Calculated properties

The Ga_Ge-N_Ge complex in diamond-cubic Ge (at the measured lattice, charge 0, atom: N with 3 Ge at 2.08 to 2.09 Å and 1 Ga at 2.18 Å, part of the defect) was studied in r2SCAN ΔSCF (remark: such values missed their lab check; one k-point can split like atoms by about 0.3 eV), where its N 1s BE shift due to initial-state effects, relative to the N-on-Ge defect at q = -1 equals 1.53 eV.

An N atom (in C8H27HfN4; bonded to H, 2 C and Hf; donating an H bond to O; one of 3 alike) of reacted Hf(NMe2)4 (turned into C8H27HfN4 (with H3 from the slab, on O)) on TiN(111), with a full layer of O in the places of the next N, and H on one O in three (coverage 0.62 per nm²) was studied in r2SCAN ΔSCF on r2SCAN+rVV10 geometries (remark: not checked against measurements; an idealized termination; other products may be lower), where its initial-state N 1s CLS (ref.: N bonded to 2 C and Hf in gas-phase TDMAHf, work function Φ of the adsorbate-free surface added) equals 2.77 eV.

Within r2SCAN ΔSCF on r2SCAN+rVV10 geometries, an N atom (bonded to 2 H and N) of intact adsorbed N2H4 on buckled-dimer Si0.5Ge0.5(100)p(2×2) surface without adsorbates (adsorbed at an areal density of 0.82/nm²) (remark: not checked against measurements; one random arrangement of the alloy) is found to have an initial-state N 1s CLS vs. N with 2 H and one N as nearest neighbors in N2H4 vapor of 2.12 eV.

Within r2SCAN ΔSCF, C_N in h-BN (at the measured lattice, charge +1, atom: N with 3 B at 1.43 to 1.46 Å, 2.5 Å from the defect) (remark: such values missed their lab check) is found to have an initial-state contribution to the N 1s core-level shift relative to the perfect crystal of 0.96 eV.

An N atom (in C6H18N3Ti; bonded to 2 C and Ti) of the adsorbed product of the step Ti(NMe2)4 → Ti(NMe2)3* + NMe2* on clean (111) surface of iridium (adsorbed at an areal density of 0.98/nm²) was studied in r2SCAN ΔSCF on r2SCAN+rVV10 geometries (remark: not checked against measurements; the product may have lower forms), where its initial-state part of the N 1s shift (relative to N bonded to 2 C and Ti in gaseous Ti(NMe2)4, after adding the adsorbate-free surface's work function) equals 2.28 eV.

An N atom (in C9H24HfN3; bonded to 2 C and Hf; one of 3 alike) of the adsorbed product of the step O-H* + Hf(NEtMe)4 → O-Hf(NEtMe)3* + HNEtMe on hydroxylated β-Ga2O3(010), with 5.8 terminal OH and 5.8 bridging OH per nm² (coverage 0.73 per nm²) was studied in r2SCAN ΔSCF on r2SCAN+rVV10 geometries (remark: not checked against measurements; the product may have lower forms), where its nitrogen 1s chemical shift (initial-state part only) vs. N bonded to 2 C and Hf in gas-phase tetrakis(ethylmethylamino)hafnium equals -0.19 eV.